First-principles data

Crystal  System  Functional  Remark  QCC C_Q for In-115 [MHz]  Asymmetry parameter η of the electric field gradient tensor
amorphous InGaZnO$_{4}$ quenched at 3 K/ps  In atom (bonded to 6 O; 3.87 Å from the defect) at an O vacancy holding two H (charge +2; as one H on metal and a hydroxyl; the missing O was bonded to 2 In and 1 Ga; nearest metals Ga at 1.9 Å, In at 2.0 Å, In at 2.3 Å, Ga at 3.3 Å and Zn at 3.6 Å)  r²SCAN  such values missed their lab check, which had only other elements; a learned potential made the glass  193  0.21